r2SCAN run on Ti3CSbN (P-3m1) finished: mean Ti Bader volume = 9.1 Å^3, mean C Bader volume = 13.4 Å^3, mean Sb Bader volume = 25.2 Å^3, mean N Bader volume = 12.1 Å^3
r2SCAN run on orthorhombic BaPd2Au10 (Fmmm) finished: interband contribution to ε2 at 3 eV = 11, interband contribution to ε2 at 5 eV = 5.5
r2SCAN run on monoclinic BaEr2Si3O10 (P21/m) finished: me* at 10° from [101] = 0.42 m0, me* at 4° from [10−1] = 0.50 m0, electron effective mass me* along the b direction = 0.51 m0
r2SCAN run on monoclinic RbMo2PoO8 (C2/c) finished: abs(m_spin) on Mo (SOC) = 0.04 μ_B, total spin moment M_spin with spin–orbit coupling (SOC) = 0.22 μB per formula unit
r2SCAN run on cubic Ca6Mg2N (Fm-3m) finished: position of the reflectivity dip = 420 nm, minimum reflectance of the dip = 44 %
r2SCAN run on orthorhombic Zr3PtAl3 (Cmcm) finished: average volume per atom = 18.8 Å³/atom
r²SCAN+U shifted to the HSE06 gap run on rhombohedral Ti2Sn(PO4)3 (R-3c) finished: theoretical absorption onset relative to the band gap = 0.05 eV, direct-transition absorption onset at α = 10 × 10⁴ cm⁻¹ = 0.42 eV, direct contribution to the absorption coefficient at 589 nm = 0.00 per μm, ideal PCE at 0.5 μm absorber thickness (direct transitions only) = 1.9 %
r²SCAN+U run on Sr2FeVO6 (P4/mmm) finished: average volume per atom = 11.7 Å³/atom
r2SCAN run on tetragonal CoPd3 (P4/mmm) finished: DOS at the Fermi level = 0.93 per eV per atom
r²SCAN+rVV10 run on Sr8As5S (I-4) finished: zz component of the S electric-field-gradient tensor in its principal axis system = 1.95 ×10²¹ V/m², ηQ(S) = 0.00, magnitude of e²qQ/h at the S site = 3.28 MHz, highest zero-field quadrupole resonance frequency of the S nuclei = 1.64 MHz
r2SCAN run on orthorhombic Hf2ZrRhAu2Al3 (Amm2) finished: reflectivity for light of wavelength 450 nm = 49 %, reflectivity for light of wavelength 550 nm = 47 %, reflectivity for light of wavelength 633 nm = 51 %, reflectivity for light of wavelength 650 nm = 52 %
r2SCAN run on orthorhombic Y5Ru2In2 (Cmce) finished: position of the reflectivity dip = 450 nm, minimum reflectance of the dip = 50 %
r2SCAN run on tetragonal RhCuZn2 (I4/mmm) finished: closest Cu–Zn contact distance = 2.58 Å, closest Rh–Zn contact distance = 2.58 Å
r²SCAN+rVV10 run on Sr3GeTe4 (Pmn21) finished: compression modulus = 34 GPa
r2SCAN run on rhombohedral PdAu8Al6 (R-3) finished: magnitude of e²qQ/h at the Al site = 4.07 MHz, highest zero-field quadrupole resonance frequency of the Al nuclei = 1.21 MHz
HSE06 run on monoclinic C10H12IN3O6S (P21/m) finished: theoretical minimum direct band gap = 3.04 eV, theoretical band-gap energy (incl. SOC) = 3.02 eV, theoretical lowest direct energy gap with spin–orbit effects = 3.02 eV
r2SCAN run on Ba2Rh6SnAs (R-3) finished: Bader partial charge averaged over Ba sites = 1.27 e, Bader partial charge averaged over Rh sites = -0.43 e, Bader partial charge averaged over Sn sites = 0.32 e, Bader partial charge averaged over As sites = -0.26 e
r²SCAN+U run on monoclinic Ba4ZrV3O12 (C2) finished: number of electrons in occupied 2p states per O atom = 5.0, occupied O 2p band centre relative to the VBM = -3.56 eV
r²SCAN+SOC run on rhombohedral MnPt2Sn4 (R-3m) finished: magnetocrystalline anisotropy energy per unit volume = -0.097 MJ/m³, magnetic anisotropy energy (MAE) = -0.092 meV per magnetic atom
r²SCAN+rVV10 shifted to the HSE06 gap run on orthorhombic CsCuS4 (P212121) finished: long-wavelength refractive index = 2.29, optical dielectric constant = 5.25, optical constant n at 589 nm = 2.47, static electronic birefringence = 0.498, Δn at 589 nm = 0.668, reciprocal dispersive power = 7.2
r²SCAN+rVV10 run on rhombohedral FrAmCl6 (R-3m) finished: energy separation to the next valence band of the same spin = 0.02 eV
r²SCAN+U run on monoclinic NaTl2NpCl6 (C2/m) finished: E_f = -1.86 eV/atom
r2SCAN run on hexagonal LaNbB4 (P6/mmm) finished: (ρλ)_max (worst transport axis) = 30.5 ×10⁻¹⁶ Ω m²
r2SCAN run on RhIrZnAl (F-43m) finished: closest Ir–Zn contact distance = 2.59 Å, closest Rh–Al contact distance = 2.59 Å, closest Rh–Zn contact distance = 2.59 Å
r²SCAN+rVV10 run on tetragonal Fr3PaSe8 (I-42m) finished: Bader partial charge averaged over Fr sites = 0.82 e, Bader partial charge averaged over Pa sites = 2.12 e, Bader partial charge averaged over Se sites = -0.57 e
r2SCAN run on hexagonal Mg2Cu3Ge (P63/mmc) finished: average volume per atom = 14.5 Å³/atom
r2SCAN run on tetragonal NiPd12Pt3 (P4/mmm) finished: average volume per atom = 14.8 Å³/atom
r2SCAN run on fcc indium finished: reflectivity for light of wavelength 450 nm = 90 %, reflectivity for light of wavelength 550 nm = 89 %, reflectivity for light of wavelength 633 nm = 90 %, reflectivity for light of wavelength 650 nm = 90 %
r²SCAN+rVV10 run on monoclinic K3YNp2Te6 (C2/m) finished: electron band mass = 0.57 m0
r2SCAN run on hexagonal Zr3NiAu2Al3 (P-62m) finished: magnitude of e²qQ/h at the Ni site = 7.32 MHz, highest zero-field quadrupole resonance frequency of the Ni nuclei = 3.66 MHz, zz component of the Al electric-field-gradient tensor in its principal axis system = 1.04 ×10²¹ V/m², ηQ(Al) = 0.31, magnitude of e²qQ/h at the Al site = 3.67 MHz, highest zero-field quadrupole resonance frequency of the Al nuclei = 1.08 MHz
r2SCAN run on tetragonal V8Mo (I4/mmm) finished: ωp = 4.44 eV, square root of the mean-square Fermi velocity = 2.79 ×10⁵ m/s, ρλ = 7.58 ×10⁻¹⁶ Ω m², ωp,min = 3.71 eV, largest principal plasma frequency = 5.61 eV, ρλ along the most favorable axis = 4.69 ×10⁻¹⁶ Ω m²
r2SCAN run on triclinic calcium pyroniobate (P-1) finished: second-order elastic constant C24 = -6.4 GPa, second-order elastic constant C25 = -7.1 GPa, second-order elastic constant C26 = 7.6 GPa, second-order elastic constant C34 = 10.0 GPa, second-order elastic constant C35 = -4.4 GPa, second-order elastic constant C36 = -0.7 GPa